DFT results

Ca$_2$BiSbO$_6$ [R3, #146], hafnium incorporated on the bismuth sublattice (Hf$_{Bi}$), 1 of 4 replaced
functional: r2SCAN+rVV10
remark: doubtful: it includes the strain energy of another functional's geometry
substitutional energy: -5.21 eV

Ba$_2$PtAuAl$_4$ [Amm2, #38], (010) slab, film thickness 8.5 Å
functional: PET-OMAD-S (machine-learned potential)
surface energy: 1.01 J m⁻²

HfRuNiZn [Pmmm], Ti substituting for Hf, 25% Ti
functional: r²SCAN
average DOS within approximately ±0.4 eV of the Fermi level: 0.265 states/eV per atom

ordered Si$_{0.5}$Ge$_{0.5}$ [Pnnm, #58], arsenic incorporated on the germanium sublattice (As$_{Ge}$), 1 of 16 replaced
functional: r²SCAN
substitutional energy: 0.69 eV